Q: What does DFT-HSE06 give for In5As3PSb in P1 (remark: doubtful: it includes the strain energy of another functional's geometry)?
A: The In5As4Sb–In5P4Sb mixing energy (I-4 endmembers as reference) is 1.084 meV/atom.